Within r²SCAN, Ti9N8 in P-31m is found to have a ρ_calc of 5.30 g/cm³, an energy relative to competing phases of 3 meV per atom, a cohesion energy of 6.62 eV atom⁻¹ and a DOS(E_F) of 0.38 per eV per atom. MgFeScO4 (magnesium iron scandium oxide) in R3m, No. 160 was studied in r2SCAN+U, where its ρ_calc equals 3.92 g/cm³ and its energy relative to competing phases equals 54 meV per atom. GdBiFe2O6 (gadolinium bismuth iron oxide) in Pmc21, No. 26 was studied in r²SCAN, where its ρ_calc equals 8.13 g/cm³ and its cohesion energy equals 5.37 eV atom⁻¹. Within r²SCAN, ZnSc12N13 in I4/m is found to have a ρ_calc of 4.45 g/cm³, an energy relative to competing phases of 60 meV per atom, a cohesion energy of 6.26 eV atom⁻¹ and a DOS(E_F) of 0.16 per eV per atom. Zr2Nb3MoB12 in P6/mmm was studied in r²SCAN, where its ρ_calc equals 6.69 g/cm³, its energy relative to competing phases equals 41 meV per atom, its cohesion energy equals 6.92 eV atom⁻¹ and its DOS(E_F) equals 0.30 per eV per atom. Within r2SCAN+rVV10, In2Ge3SiS2 in P3m1, No. 156 is found to have a ρ_calc of 4.61 g/cm³, an energy relative to competing phases of 29 meV per atom and a cohesion energy of 3.88 eV atom⁻¹. Within GGA-PBEsol, WAl in P4/nmm is found to have a ρ_calc of 11.50 g/cm³, an energy relative to competing phases of 23 meV per atom and a DOS(E_F) of 0.45 per eV per atom. Ga3Al intermetallic in Cm, No. 8 was studied in r²SCAN, where its ρ_calc equals 5.08 g/cm³, its energy relative to competing phases equals 27 meV per atom, its cohesion energy equals 3.00 eV atom⁻¹ and its DOS(E_F) equals 0.13 per eV per atom. Ge(TeO3)2 in P21/c, No. 14 was studied in r2SCAN+rVV10, where its ρ_calc equals 5.28 g/cm³, its energy relative to competing phases equals 5 meV per atom and its cohesion energy equals 4.26 eV atom⁻¹. Within r2SCAN+rVV10, NaTl3Cl4 in R3m is found to have a ρ_calc of 5.47 g/cm³ and a cohesion energy of 3.05 eV atom⁻¹. Within r²SCAN, Co2SiP4 in Fd-3m, No. 227 is found to have a ρ_calc of 4.26 g/cm³, an energy relative to competing phases of 271 meV per atom, a cohesion energy of 4.17 eV atom⁻¹ and a DOS(E_F) of 0.31 per eV per atom. Within r2SCAN+rVV10, As2TeS2 in P21, No. 4 is found to have a ρ_calc of 4.28 g/cm³, an energy relative to competing phases of 22 meV per atom and a cohesion energy of 3.06 eV atom⁻¹. Lu5Zr2TiN8 (lutetium zirconium titanium nitride) in C2/m, No. 12 was studied in r²SCAN, where its ρ_calc equals 10.21 g/cm³, its energy relative to competing phases equals 41 meV per atom, its cohesion energy equals 6.75 eV atom⁻¹ and its DOS(E_F) equals 0.25 per eV per atom. Ag2HgSiTe4 in Pmn21, No. 31 was studied in r²SCAN, where its ρ_calc equals 6.28 g/cm³, its energy relative to competing phases equals -5 meV per atom and its cohesion energy equals 2.64 eV atom⁻¹. Within r2SCAN+rVV10, HgAl2SiAs4 in I-42m, No. 121 is found to have a ρ_calc of 5.22 g/cm³, an energy relative to competing phases of 23 meV per atom and a cohesion energy of 3.48 eV atom⁻¹. CaTa2Si4O14 in Pmc21, No. 26 was studied in r²SCAN, where its ρ_calc equals 4.14 g/cm³, its energy relative to competing phases equals 47 meV per atom and its cohesion energy equals 6.73 eV atom⁻¹.